- BaCaMgSe3 [Cmcm]: r2SCAN+rVV10 mean Bader charge (Ba) 1.48 e, mean Bader charge (Ca) 1.48 e, mean Bader charge (Mg) 1.63 e, mean Bader charge (Se) -1.53 e
- Ni2FeO4 [Fd-3m]: r2SCAN+U unscreened plasma energy of free electrons 1.80 eV, lowest plasmon 1.32 eV, width of clear window above plasmon 0.29 eV, sunlight absorbed by an opaque piece 71 %, daylight through a 10 nm film 70 %, mean interband ε2 from 800 to 2500 nm 6.7